Relaxed structures from a DFT study of these cases:
- a 2-atom Sb cluster on bare MgO(100)
- a single Sb adatom on bare MgO(100)
- a 3-atom Sb cluster on bare MgO(100)
- a 4-atom Sb cluster on bare MgO(100)
- a 5-atom Sb cluster on bare MgO(100)
- a 6-atom Sb cluster on bare MgO(100)

They can include metastable forms and reference structures, such as a clean host or a free molecule. Learned potentials proposed many of the starting structures, and made any amorphous part.

A slab (Mg48O48Sb4), relaxed in r2SCAN+rVV10 with the first 32 atoms held:
100
Lattice="11.8655 0 0 0 11.8655 0 0 0 22.7" pbc="T T F"
O 1.465 1.476 2
O 4.431 1.476 2
O 7.398 1.476 2
O 10.364 1.476 2
Mg 2.948 2.96 2.04
Mg 5.915 2.96 2.04
Mg 8.881 2.96 2.04
Mg 11.847 2.96 2.04
O 1.465 4.443 2
O 4.431 4.443 2
O 7.398 4.443 2
O 10.364 4.443 2
Mg 2.948 5.926 2.04
Mg 5.915 5.926 2.04
Mg 8.881 5.926 2.04
Mg 11.847 5.926 2.04
O 1.465 7.409 2
O 4.431 7.409 2
O 7.398 7.409 2
O 10.364 7.409 2
Mg 2.948 8.892 2.04
Mg 5.915 8.892 2.04
Mg 8.881 8.892 2.04
Mg 11.847 8.892 2.04
O 1.465 10.376 2
O 4.431 10.376 2
O 7.398 10.376 2
O 10.364 10.376 2
Mg 2.948 11.859 2.04
Mg 5.915 11.859 2.04
Mg 8.881 11.859 2.04
Mg 11.847 11.859 2.04
Mg 1.465 1.476 4.119
Mg 4.432 1.477 4.121
Mg 7.398 1.476 4.122
Mg 10.365 1.476 4.12
O 2.949 2.961 4.122
O 5.915 2.96 4.122
O 8.88 2.959 4.121
O 11.847 2.961 4.122
Mg 1.465 4.442 4.12
Mg 4.431 4.442 4.122
Mg 7.397 4.443 4.121
Mg 10.363 4.444 4.121
O 2.948 5.926 4.122
O 5.914 5.926 4.122
O 8.88 5.927 4.12
O 11.848 5.927 4.121
Mg 1.465 7.409 4.122
Mg 4.432 7.409 4.121
Mg 7.398 7.409 4.122
Mg 10.363 7.41 4.121
O 2.948 8.891 4.122
O 5.915 8.892 4.121
O 8.881 8.893 4.122
O 11.847 8.892 4.122
Mg 1.464 10.375 4.121
Mg 4.433 10.374 4.12
Mg 7.398 10.375 4.121
Mg 10.365 10.376 4.123
O 2.95 11.856 4.118
O 5.916 11.859 4.122
O 8.881 11.859 4.121
O 11.846 11.858 4.123
O 1.469 1.473 6.22
O 4.433 1.474 6.241
O 7.399 1.477 6.245
O 10.362 1.477 6.244
Mg 2.954 2.957 6.214
Mg 5.915 2.959 6.206
Mg 8.877 2.964 6.203
Mg 11.841 2.964 6.21
O 1.464 4.445 6.244
O 4.431 4.443 6.244
O 7.396 4.443 6.242
O 10.36 4.447 6.233
Mg 2.952 5.93 6.202
Mg 5.915 5.926 6.205
Mg 8.88 5.927 6.204
Mg 11.841 5.931 6.203
O 1.464 7.408 6.245
O 4.431 7.409 6.242
O 7.397 7.409 6.242
O 10.363 7.41 6.243
Mg 2.949 8.892 6.205
Mg 5.915 8.892 6.203
Mg 8.881 8.892 6.205
Mg 11.847 8.893 6.206
O 1.467 10.374 6.242
O 4.433 10.374 6.241
O 7.397 10.375 6.242
O 10.364 10.376 6.245
Mg 2.955 11.852 6.194
Mg 5.915 11.858 6.205
Mg 8.877 11.855 6.201
Mg 11.849 11.854 6.214
Sb 1.87 1.144 9.396
Sb 1.181 3.873 9.522
Sb 11.024 1.889 9.575
Sb 0.871 2.225 11.82

A slab (Mg48O48Sb4), relaxed in r2SCAN+rVV10 with the first 32 atoms held:
100
Lattice="11.8655 0 0 0 11.8655 0 0 0 22.7" pbc="T T F"
O 1.465 1.476 2
O 4.431 1.476 2
O 7.398 1.476 2
O 10.364 1.476 2
Mg 2.948 2.96 2.04
Mg 5.915 2.96 2.04
Mg 8.881 2.96 2.04
Mg 11.847 2.96 2.04
O 1.465 4.443 2
O 4.431 4.443 2
O 7.398 4.443 2
O 10.364 4.443 2
Mg 2.948 5.926 2.04
Mg 5.915 5.926 2.04
Mg 8.881 5.926 2.04
Mg 11.847 5.926 2.04
O 1.465 7.409 2
O 4.431 7.409 2
O 7.398 7.409 2
O 10.364 7.409 2
Mg 2.948 8.892 2.04
Mg 5.915 8.892 2.04
Mg 8.881 8.892 2.04
Mg 11.847 8.892 2.04
O 1.465 10.376 2
O 4.431 10.376 2
O 7.398 10.376 2
O 10.364 10.376 2
Mg 2.948 11.859 2.04
Mg 5.915 11.859 2.04
Mg 8.881 11.859 2.04
Mg 11.847 11.859 2.04
Mg 1.465 1.476 4.12
Mg 4.431 1.476 4.119
Mg 7.397 1.476 4.118
Mg 10.364 1.476 4.119
O 2.948 2.96 4.12
O 5.914 2.96 4.119
O 8.88 2.96 4.12
O 11.847 2.959 4.12
Mg 1.465 4.442 4.12
Mg 4.431 4.442 4.12
Mg 7.399 4.443 4.117
Mg 10.364 4.443 4.117
O 2.949 5.926 4.12
O 5.915 5.926 4.119
O 8.88 5.926 4.122
O 11.848 5.927 4.118
Mg 1.466 7.41 4.118
Mg 4.431 7.41 4.119
Mg 7.398 7.409 4.12
Mg 10.364 7.41 4.12
O 2.948 8.893 4.119
O 5.915 8.892 4.119
O 8.881 8.892 4.12
O 11.847 8.893 4.119
Mg 1.465 10.376 4.119
Mg 4.431 10.376 4.119
Mg 7.398 10.375 4.119
Mg 10.364 10.376 4.12
O 2.948 11.859 4.119
O 5.914 11.858 4.118
O 8.881 11.858 4.119
O 11.847 11.859 4.12
O 1.465 1.476 6.239
O 4.43 1.476 6.238
O 7.395 1.473 6.23
O 10.364 1.474 6.236
Mg 2.947 2.959 6.201
Mg 5.91 2.953 6.2
Mg 8.879 2.953 6.204
Mg 11.85 2.956 6.205
O 1.465 4.443 6.24
O 4.433 4.443 6.241
O 7.395 4.443 6.234
O 10.367 4.444 6.223
Mg 2.949 5.926 6.201
Mg 5.909 5.931 6.195
Mg 8.883 5.935 6.21
Mg 11.854 5.932 6.192
O 1.466 7.41 6.237
O 4.431 7.41 6.238
O 7.396 7.409 6.239
O 10.367 7.411 6.237
Mg 2.948 8.893 6.199
Mg 5.914 8.894 6.2
Mg 8.881 8.893 6.202
Mg 11.848 8.894 6.2
O 1.465 10.375 6.238
O 4.431 10.375 6.238
O 7.397 10.375 6.239
O 10.364 10.376 6.24
Mg 2.949 11.858 6.2
Mg 5.914 11.858 6.199
Mg 8.879 11.856 6.198
Mg 11.849 11.857 6.2
Sb 7.698 4.542 9.393
Sb 10.503 4.849 9.363
Sb 9.38 2.279 9.614
Sb 9.195 4.118 11.777

A slab (Mg48O48Sb4), relaxed in PBEsol with the first 32 atoms held:
100
Lattice="11.8655 0 0 0 11.8655 0 0 0 22.7" pbc="T T F"
O 1.465 1.476 2
O 4.431 1.476 2
O 7.398 1.476 2
O 10.364 1.476 2
Mg 2.948 2.96 2.04
Mg 5.915 2.96 2.04
Mg 8.881 2.96 2.04
Mg 11.847 2.96 2.04
O 1.465 4.443 2
O 4.431 4.443 2
O 7.398 4.443 2
O 10.364 4.443 2
Mg 2.948 5.926 2.04
Mg 5.915 5.926 2.04
Mg 8.881 5.926 2.04
Mg 11.847 5.926 2.04
O 1.465 7.409 2
O 4.431 7.409 2
O 7.398 7.409 2
O 10.364 7.409 2
Mg 2.948 8.892 2.04
Mg 5.915 8.892 2.04
Mg 8.881 8.892 2.04
Mg 11.847 8.892 2.04
O 1.465 10.376 2
O 4.431 10.376 2
O 7.398 10.376 2
O 10.364 10.376 2
Mg 2.948 11.859 2.04
Mg 5.915 11.859 2.04
Mg 8.881 11.859 2.04
Mg 11.847 11.859 2.04
Mg 1.468 1.476 4.136
Mg 4.428 1.476 4.136
Mg 7.398 1.476 4.128
Mg 10.364 1.476 4.128
O 2.948 2.962 4.13
O 5.921 2.958 4.122
O 8.881 2.958 4.126
O 11.841 2.958 4.122
Mg 1.466 4.438 4.144
Mg 4.43 4.438 4.144
Mg 7.401 4.435 4.129
Mg 10.361 4.435 4.129
O 5.902 5.941 4.145
O 8.881 5.922 4.123
O 11.859 5.941 4.145
Mg 1.472 7.409 4.123
Mg 4.425 7.409 4.122
Mg 7.4 7.409 4.132
Mg 10.362 7.409 4.132
O 5.902 8.877 4.145
O 8.881 8.897 4.123
O 11.859 8.877 4.145
Mg 1.466 10.381 4.144
Mg 4.43 10.381 4.144
Mg 7.401 10.383 4.129
Mg 10.361 10.383 4.129
O 2.948 11.857 4.13
O 5.921 11.86 4.122
O 8.881 11.861 4.126
O 11.841 11.86 4.123
O 2.948 5.955 4.191
O 2.948 8.864 4.191
Mg 5.917 0.005 6.222
Mg 11.845 0.005 6.222
Mg 5.917 2.947 6.222
Mg 11.845 2.947 6.222
Mg 8.881 2.954 6.224
O 1.43 4.425 6.22
O 4.467 4.425 6.22
Mg 5.968 5.881 6.235
Mg 8.881 5.926 6.221
Mg 11.794 5.881 6.235
O 7.406 7.409 6.236
O 10.356 7.409 6.236
Mg 5.968 8.938 6.235
Mg 8.881 8.892 6.221
Mg 11.794 8.938 6.235
O 1.43 10.394 6.22
O 4.467 10.394 6.22
Mg 8.881 11.864 6.224
Mg 2.948 0.003 6.26
O 1.463 1.476 6.263
O 4.433 1.476 6.263
O 7.4 1.476 6.261
O 10.362 1.476 6.261
Mg 2.948 2.95 6.26
O 7.413 4.434 6.258
O 10.349 4.434 6.258
O 7.413 10.385 6.257
O 10.349 10.385 6.257
Mg 2.948 5.816 6.361
Mg 2.948 9.002 6.361
O 1.444 7.409 6.482
O 4.452 7.409 6.483
Sb 1.145 7.409 8.791
Sb 4.752 7.41 8.79
Sb 2.949 5.373 9.397
Sb 2.947 9.445 9.397

A slab (Mg48O48Sb4), relaxed in rev-vdW-DF2 with the first 32 atoms held:
100
Lattice="11.8655 0 0 0 11.8655 0 0 0 22.7" pbc="T T F"
O 1.465 1.476 2
O 4.431 1.476 2
O 7.398 1.476 2
O 10.364 1.476 2
Mg 2.948 2.96 2.04
Mg 5.915 2.96 2.04
Mg 8.881 2.96 2.04
Mg 11.847 2.96 2.04
O 1.465 4.443 2
O 4.431 4.443 2
O 7.398 4.443 2
O 10.364 4.443 2
Mg 2.948 5.926 2.04
Mg 5.915 5.926 2.04
Mg 8.881 5.926 2.04
Mg 11.847 5.926 2.04
O 1.465 7.409 2
O 4.431 7.409 2
O 7.398 7.409 2
O 10.364 7.409 2
Mg 2.948 8.892 2.04
Mg 5.915 8.892 2.04
Mg 8.881 8.892 2.04
Mg 11.847 8.892 2.04
O 1.465 10.376 2
O 4.431 10.376 2
O 7.398 10.376 2
O 10.364 10.376 2
Mg 2.948 11.859 2.04
Mg 5.915 11.859 2.04
Mg 8.881 11.859 2.04
Mg 11.847 11.859 2.04
Mg 7.398 1.476 4.145
Mg 10.364 1.476 4.145
O 2.948 2.961 4.147
O 5.92 2.959 4.141
O 8.881 2.958 4.144
O 11.842 2.959 4.141
Mg 7.4 4.436 4.145
Mg 10.362 4.436 4.145
O 8.881 5.921 4.14
Mg 1.472 7.409 4.134
Mg 4.424 7.409 4.134
Mg 7.401 7.409 4.148
Mg 10.361 7.409 4.148
O 8.881 8.897 4.14
Mg 7.4 10.383 4.145
Mg 10.362 10.383 4.145
O 2.948 11.857 4.147
O 5.92 11.86 4.141
O 8.881 11.86 4.145
O 11.842 11.86 4.141
Mg 1.468 1.476 4.151
Mg 4.428 1.476 4.151
Mg 1.468 4.439 4.162
Mg 4.428 4.439 4.162
O 5.902 5.94 4.162
O 11.859 5.94 4.162
O 2.948 5.954 4.205
O 2.948 8.864 4.204
O 5.902 8.878 4.162
O 11.859 8.878 4.162
Mg 1.468 10.38 4.162
Mg 4.429 10.38 4.161
Mg 2.948 0.001 6.292
Mg 5.916 0.004 6.26
Mg 11.846 0.004 6.26
O 1.464 1.476 6.293
O 4.433 1.476 6.293
O 7.399 1.476 6.292
O 10.362 1.476 6.292
Mg 5.916 2.949 6.26
Mg 11.846 2.949 6.26
Mg 2.948 2.951 6.292
Mg 8.881 2.955 6.262
O 1.435 4.429 6.253
O 4.461 4.429 6.253
O 7.41 4.436 6.288
O 10.352 4.436 6.289
Mg 5.961 5.887 6.266
Mg 8.881 5.927 6.257
Mg 11.8 5.887 6.266
O 7.403 7.409 6.265
O 10.358 7.409 6.265
Mg 5.961 8.932 6.266
Mg 8.881 8.892 6.257
Mg 11.8 8.932 6.266
O 1.435 10.389 6.253
O 4.461 10.389 6.253
O 7.41 10.383 6.288
O 10.352 10.383 6.289
Mg 8.881 11.863 6.262
Mg 2.948 5.831 6.395
Mg 2.948 8.987 6.395
O 1.446 7.409 6.516
O 4.45 7.409 6.516
Sb 1.122 7.41 8.896
Sb 4.776 7.409 8.896
Sb 2.949 5.358 9.489
Sb 2.949 9.46 9.489

A slab (Mg48O48Sb4), relaxed in PBEsol with the first 32 atoms held:
100
Lattice="11.8655 0 0 0 11.8655 0 0 0 22.7" pbc="T T F"
O 1.465 1.476 2
O 4.431 1.476 2
O 7.398 1.476 2
O 10.364 1.476 2
Mg 2.948 2.96 2.04
Mg 5.915 2.96 2.04
Mg 8.881 2.96 2.04
Mg 11.847 2.96 2.04
O 1.465 4.443 2
O 4.431 4.443 2
O 7.398 4.443 2
O 10.364 4.443 2
Mg 2.948 5.926 2.04
Mg 5.915 5.926 2.04
Mg 8.881 5.926 2.04
Mg 11.847 5.926 2.04
O 1.465 7.409 2
O 4.431 7.409 2
O 7.398 7.409 2
O 10.364 7.409 2
Mg 2.948 8.892 2.04
Mg 5.915 8.892 2.04
Mg 8.881 8.892 2.04
Mg 11.847 8.892 2.04
O 1.465 10.376 2
O 4.431 10.376 2
O 7.398 10.376 2
O 10.364 10.376 2
Mg 2.948 11.859 2.04
Mg 5.915 11.859 2.04
Mg 8.881 11.859 2.04
Mg 11.847 11.859 2.04
Mg 1.465 1.476 4.133
Mg 4.431 1.477 4.135
Mg 7.398 1.477 4.136
Mg 10.365 1.476 4.135
O 2.948 2.961 4.138
O 5.915 2.96 4.135
O 8.881 2.959 4.135
O 11.847 2.96 4.139
Mg 1.465 4.441 4.134
Mg 4.431 4.442 4.136
Mg 7.397 4.443 4.135
Mg 10.363 4.443 4.135
O 2.947 5.926 4.136
O 5.914 5.926 4.134
O 8.88 5.927 4.133
O 11.848 5.926 4.135
Mg 1.465 7.409 4.136
Mg 4.431 7.409 4.135
Mg 7.398 7.409 4.135
Mg 10.363 7.41 4.135
O 2.948 8.892 4.134
O 5.915 8.892 4.134
O 8.881 8.893 4.134
O 11.847 8.892 4.135
Mg 1.464 10.376 4.135
Mg 4.433 10.374 4.133
Mg 7.398 10.375 4.135
Mg 10.365 10.376 4.136
O 2.95 11.857 4.132
O 5.915 11.859 4.134
O 8.881 11.86 4.136
O 11.846 11.859 4.138
Mg 2.955 2.958 6.244
Mg 5.915 2.96 6.23
Mg 8.877 2.965 6.229
Mg 11.841 2.965 6.242
Mg 2.952 5.93 6.228
Mg 5.915 5.926 6.229
Mg 8.879 5.928 6.227
Mg 11.841 5.931 6.228
Mg 2.949 8.892 6.229
Mg 5.915 8.892 6.227
Mg 8.88 8.892 6.229
Mg 11.847 8.893 6.23
Mg 2.956 11.851 6.22
Mg 5.916 11.858 6.228
Mg 8.877 11.855 6.227
Mg 11.848 11.853 6.243
O 1.469 1.472 6.251
O 4.434 1.474 6.272
O 7.399 1.477 6.274
O 10.359 1.476 6.276
O 1.465 4.448 6.276
O 4.432 4.444 6.272
O 7.396 4.444 6.272
O 10.359 4.448 6.261
O 1.465 7.409 6.274
O 4.432 7.41 6.272
O 7.397 7.41 6.271
O 10.363 7.411 6.272
O 1.467 10.373 6.272
O 4.434 10.373 6.269
O 7.397 10.375 6.272
O 10.363 10.375 6.272
Sb 1.885 1.137 9.336
Sb 1.205 3.866 9.45
Sb 11.045 1.89 9.498
Sb 0.876 2.228 11.753

A slab (Mg48O48Sb4), relaxed in rev-vdW-DF2 with the first 32 atoms held:
100
Lattice="11.8655 0 0 0 11.8655 0 0 0 22.7" pbc="T T F"
O 1.465 1.476 2
O 4.431 1.476 2
O 7.398 1.476 2
O 10.364 1.476 2
Mg 2.948 2.96 2.04
Mg 5.915 2.96 2.04
Mg 8.881 2.96 2.04
Mg 11.847 2.96 2.04
O 1.465 4.443 2
O 4.431 4.443 2
O 7.398 4.443 2
O 10.364 4.443 2
Mg 2.948 5.926 2.04
Mg 5.915 5.926 2.04
Mg 8.881 5.926 2.04
Mg 11.847 5.926 2.04
O 1.465 7.409 2
O 4.431 7.409 2
O 7.398 7.409 2
O 10.364 7.409 2
Mg 2.948 8.892 2.04
Mg 5.915 8.892 2.04
Mg 8.881 8.892 2.04
Mg 11.847 8.892 2.04
O 1.465 10.376 2
O 4.431 10.376 2
O 7.398 10.376 2
O 10.364 10.376 2
Mg 2.948 11.859 2.04
Mg 5.915 11.859 2.04
Mg 8.881 11.859 2.04
Mg 11.847 11.859 2.04
Mg 1.465 1.476 4.149
Mg 4.433 10.374 4.149
O 2.95 11.857 4.149
Mg 4.432 1.477 4.151
Mg 7.398 1.477 4.152
Mg 10.365 1.476 4.15
O 2.949 2.961 4.153
O 5.915 2.96 4.153
O 8.88 2.959 4.152
O 11.847 2.96 4.153
Mg 1.465 4.442 4.15
Mg 4.431 4.442 4.152
Mg 7.397 4.443 4.152
Mg 10.363 4.444 4.151
O 2.948 5.926 4.153
O 5.914 5.926 4.152
O 8.88 5.927 4.151
O 11.848 5.927 4.152
Mg 1.465 7.409 4.152
Mg 4.432 7.409 4.151
Mg 7.398 7.409 4.152
Mg 10.363 7.41 4.151
O 2.948 8.892 4.152
O 5.915 8.892 4.151
O 8.881 8.893 4.152
O 11.847 8.892 4.153
Mg 1.464 10.375 4.151
Mg 7.398 10.375 4.151
Mg 10.365 10.376 4.153
O 5.915 11.859 4.152
O 8.881 11.859 4.153
O 11.846 11.858 4.153
O 1.468 1.473 6.282
O 4.433 1.474 6.301
O 7.399 1.477 6.304
O 10.361 1.477 6.305
Mg 2.954 2.958 6.275
Mg 5.915 2.96 6.268
Mg 8.877 2.964 6.264
Mg 11.842 2.964 6.271
O 1.464 4.446 6.305
O 4.431 4.444 6.303
O 7.396 4.443 6.302
O 10.361 4.446 6.293
Mg 2.951 5.93 6.264
Mg 5.915 5.926 6.267
Mg 8.88 5.927 6.266
Mg 11.842 5.93 6.264
O 1.465 7.408 6.305
O 4.432 7.41 6.302
O 7.397 7.409 6.302
O 10.363 7.411 6.302
Mg 2.949 8.892 6.266
Mg 5.915 8.892 6.265
Mg 8.881 8.892 6.267
Mg 11.847 8.893 6.268
O 1.467 10.374 6.301
O 4.433 10.374 6.3
O 7.397 10.375 6.302
O 10.363 10.376 6.303
Mg 2.954 11.852 6.255
Mg 5.915 11.858 6.266
Mg 8.878 11.856 6.264
Mg 11.848 11.854 6.275
Sb 1.905 1.104 9.496
Sb 11.036 1.856 9.644
Sb 1.207 3.856 9.598
Sb 0.874 2.209 11.921

A slab (Mg48O48Sb5, net moment 1 μB), relaxed in r2SCAN+rVV10 with the first 32 atoms held:
101
Lattice="11.8655 0 0 0 11.8655 0 0 0 22.7" pbc="T T F"
O 1.465 1.476 2
O 4.431 1.476 2
O 7.398 1.476 2
O 10.364 1.476 2
Mg 2.948 2.96 2.04
Mg 5.915 2.96 2.04
Mg 8.881 2.96 2.04
Mg 11.847 2.96 2.04
O 1.465 4.443 2
O 4.431 4.443 2
O 7.398 4.443 2
O 10.364 4.443 2
Mg 2.948 5.926 2.04
Mg 5.915 5.926 2.04
Mg 8.881 5.926 2.04
Mg 11.847 5.926 2.04
O 1.465 7.409 2
O 4.431 7.409 2
O 7.398 7.409 2
O 10.364 7.409 2
Mg 2.948 8.892 2.04
Mg 5.915 8.892 2.04
Mg 8.881 8.892 2.04
Mg 11.847 8.892 2.04
O 1.465 10.376 2
O 4.431 10.376 2
O 7.398 10.376 2
O 10.364 10.376 2
Mg 2.948 11.859 2.04
Mg 5.915 11.859 2.04
Mg 8.881 11.859 2.04
Mg 11.847 11.859 2.04
Mg 1.465 1.476 4.118
Mg 4.431 1.476 4.117
Mg 7.397 1.477 4.12
Mg 10.364 1.476 4.118
O 2.947 2.96 4.118
O 5.916 2.96 4.121
O 8.881 2.961 4.119
O 11.847 2.96 4.119
Mg 1.464 4.442 4.119
Mg 4.432 4.441 4.117
Mg 7.398 4.442 4.119
Mg 10.364 4.443 4.12
O 2.948 5.928 4.121
O 5.915 5.927 4.121
O 8.881 5.926 4.121
O 11.848 5.926 4.12
Mg 1.464 7.409 4.12
Mg 4.431 7.408 4.115
Mg 7.399 7.409 4.118
Mg 10.364 7.409 4.12
O 2.949 8.891 4.119
O 5.913 8.892 4.118
O 8.882 8.893 4.118
O 11.848 8.892 4.119
Mg 1.464 10.376 4.118
Mg 4.431 10.377 4.118
Mg 7.399 10.377 4.117
Mg 10.364 10.376 4.118
O 2.946 11.857 4.117
O 5.915 11.858 4.119
O 8.882 11.859 4.118
O 11.847 11.859 4.119
O 1.464 1.476 6.238
O 4.424 1.47 6.225
O 7.402 1.474 6.232
O 10.365 1.476 6.237
Mg 2.948 2.958 6.197
Mg 5.91 2.951 6.21
Mg 8.884 2.957 6.197
Mg 11.847 2.959 6.199
O 1.464 4.441 6.239
O 4.427 4.446 6.223
O 7.404 4.444 6.24
O 10.365 4.442 6.239
Mg 2.942 5.92 6.201
Mg 5.917 5.921 6.201
Mg 8.887 5.931 6.205
Mg 11.847 5.926 6.202
O 1.467 7.41 6.241
O 4.429 7.412 6.239
O 7.397 7.415 6.228
O 10.366 7.411 6.237
Mg 2.943 8.899 6.195
Mg 5.922 8.902 6.19
Mg 8.883 8.894 6.197
Mg 11.847 8.893 6.199
O 1.464 10.376 6.236
O 4.431 10.373 6.237
O 7.399 10.377 6.236
O 10.364 10.376 6.237
Mg 2.947 11.859 6.197
Mg 5.914 11.86 6.201
Mg 8.882 11.86 6.198
Mg 11.847 11.86 6.198
Sb 4.839 7.228 9.278
Sb 5.591 3.165 9.42
Sb 7.147 5.536 9.479
Sb 3.577 4.911 10.411
Sb 5.648 6.304 11.835

A slab (Mg48O48Sb5, net moment 1 μB), relaxed in r2SCAN+rVV10 with the first 32 atoms held:
101
Lattice="11.8655 0 0 0 11.8655 0 0 0 22.7" pbc="T T F"
O 1.465 1.476 2
O 4.431 1.476 2
O 7.398 1.476 2
O 10.364 1.476 2
Mg 2.948 2.96 2.04
Mg 5.915 2.96 2.04
Mg 8.881 2.96 2.04
Mg 11.847 2.96 2.04
O 1.465 4.443 2
O 4.431 4.443 2
O 7.398 4.443 2
O 10.364 4.443 2
Mg 2.948 5.926 2.04
Mg 5.915 5.926 2.04
Mg 8.881 5.926 2.04
Mg 11.847 5.926 2.04
O 1.465 7.409 2
O 4.431 7.409 2
O 7.398 7.409 2
O 10.364 7.409 2
Mg 2.948 8.892 2.04
Mg 5.915 8.892 2.04
Mg 8.881 8.892 2.04
Mg 11.847 8.892 2.04
O 1.465 10.376 2
O 4.431 10.376 2
O 7.398 10.376 2
O 10.364 10.376 2
Mg 2.948 11.859 2.04
Mg 5.915 11.859 2.04
Mg 8.881 11.859 2.04
Mg 11.847 11.859 2.04
Mg 1.469 1.475 4.122
Mg 4.43 1.476 4.119
Mg 7.395 1.475 4.123
Mg 10.366 1.476 4.122
O 2.951 2.956 4.114
O 5.916 2.959 4.119
O 8.881 2.965 4.123
O 11.844 2.961 4.118
Mg 1.474 4.438 4.117
Mg 4.427 4.441 4.122
Mg 7.389 4.434 4.119
Mg 10.369 4.439 4.117
O 2.95 5.923 4.114
O 5.92 5.924 4.118
O 8.896 5.942 4.139
O 11.824 5.941 4.14
Mg 1.47 7.411 4.129
Mg 4.426 7.409 4.12
Mg 7.389 7.411 4.124
Mg 10.37 7.414 4.076
O 2.949 8.894 4.115
O 5.918 8.894 4.118
O 8.895 8.875 4.144
O 11.827 8.877 4.146
Mg 1.471 10.379 4.121
Mg 4.428 10.376 4.121
Mg 7.39 10.383 4.12
Mg 10.369 10.376 4.135
O 2.952 11.862 4.113
O 5.915 11.86 4.118
O 8.88 11.856 4.121
O 11.845 11.858 4.119
Mg 8.88 0.002 6.21
O 1.466 1.475 6.233
O 4.433 1.476 6.236
O 7.397 1.475 6.238
O 10.364 1.478 6.238
Mg 8.872 2.941 6.217
Mg 11.861 2.941 6.213
Mg 2.952 2.956 6.213
Mg 5.907 2.956 6.208
O 1.474 4.428 6.195
O 4.434 4.441 6.235
O 7.389 4.434 6.236
O 10.358 4.454 6.226
Mg 0.048 5.891 6.235
Mg 2.957 5.926 6.225
Mg 5.897 5.925 6.208
Mg 8.815 5.885 6.198
O 1.464 7.402 6.193
O 4.435 7.41 6.227
O 7.398 7.407 6.223
Mg 2.953 8.892 6.22
Mg 5.898 8.894 6.207
Mg 8.822 8.946 6.22
O 1.484 10.396 6.202
O 4.433 10.376 6.236
O 7.385 10.385 6.234
O 10.357 10.369 6.238
Mg 2.951 11.861 6.205
Mg 5.908 11.861 6.207
Mg 11.854 11.864 6.214
Mg 0.05 8.945 6.273
O 10.357 7.396 6.487
Sb 10.11 7.543 8.723
Sb 10.574 4.799 9.226
Sb 0.461 8.944 9.515
Sb 1.379 4.587 9.583
Sb 2.439 7.088 9.742

A slab (Mg48O48Sb5, net moment 1 μB), relaxed in r2SCAN+rVV10 with the first 32 atoms held:
101
Lattice="11.8655 0 0 0 11.8655 0 0 0 22.7" pbc="T T F"
O 1.465 1.476 2
O 4.431 1.476 2
O 7.398 1.476 2
O 10.364 1.476 2
Mg 2.948 2.96 2.04
Mg 5.915 2.96 2.04
Mg 8.881 2.96 2.04
Mg 11.847 2.96 2.04
O 1.465 4.443 2
O 4.431 4.443 2
O 7.398 4.443 2
O 10.364 4.443 2
Mg 2.948 5.926 2.04
Mg 5.915 5.926 2.04
Mg 8.881 5.926 2.04
Mg 11.847 5.926 2.04
O 1.465 7.409 2
O 4.431 7.409 2
O 7.398 7.409 2
O 10.364 7.409 2
Mg 2.948 8.892 2.04
Mg 5.915 8.892 2.04
Mg 8.881 8.892 2.04
Mg 11.847 8.892 2.04
O 1.465 10.376 2
O 4.431 10.376 2
O 7.398 10.376 2
O 10.364 10.376 2
Mg 2.948 11.859 2.04
Mg 5.915 11.859 2.04
Mg 8.881 11.859 2.04
Mg 11.847 11.859 2.04
Mg 1.469 1.473 4.13
Mg 4.44 1.47 4.119
Mg 7.394 1.476 4.123
Mg 10.355 1.468 4.119
O -0.001 2.981 4.144
O 2.925 2.978 4.143
O 5.915 2.958 4.117
O 8.887 2.958 4.119
Mg 1.471 4.443 4.057
Mg 4.438 4.443 4.132
Mg 7.393 4.443 4.122
Mg 10.356 4.443 4.127
O 2.925 5.908 4.144
O 5.915 5.927 4.117
O 8.887 5.927 4.119
O 11.864 5.905 4.144
Mg 1.469 7.413 4.13
Mg 4.44 7.416 4.119
Mg 7.394 7.41 4.123
Mg 10.355 7.417 4.12
O 2.945 8.891 4.119
O 5.918 8.897 4.113
O 8.882 8.893 4.118
O 11.845 8.889 4.12
Mg 1.468 10.376 4.122
Mg 4.433 10.376 4.124
Mg 7.397 10.376 4.119
Mg 10.361 10.376 4.122
O 2.945 11.86 4.119
O 5.918 11.854 4.113
O 8.882 11.858 4.118
O 11.845 11.863 4.12
O 1.452 1.488 6.225
O 4.449 1.455 6.194
O 7.401 1.474 6.232
O 10.353 1.467 6.236
Mg 3.02 2.907 6.244
Mg 11.787 2.906 6.213
Mg 5.923 2.96 6.231
Mg 8.864 2.958 6.209
O 4.424 4.443 6.2
O 7.405 4.443 6.227
O 10.372 4.443 6.23
Mg 5.922 5.926 6.232
Mg 8.864 5.928 6.209
Mg 3.02 5.978 6.244
Mg 11.787 5.979 6.213
O 1.452 7.397 6.225
O 4.449 7.431 6.194
O 7.401 7.411 6.232
O 10.353 7.418 6.236
Mg 2.953 8.9 6.221
Mg 5.918 8.895 6.204
Mg 8.874 8.896 6.207
Mg 11.845 8.905 6.207
O 1.463 10.376 6.236
O 4.432 10.376 6.237
O 7.399 10.376 6.235
O 10.364 10.376 6.237
Mg 11.845 11.847 6.207
Mg 2.953 11.851 6.22
Mg 5.918 11.856 6.204
Mg 8.874 11.855 6.207
O 1.464 4.443 6.541
Sb 1.372 4.445 8.734
Sb 2.901 2.187 9.385
Sb 2.92 6.691 9.384
Sb 5.397 3.072 9.879
Sb 5.409 5.786 9.877
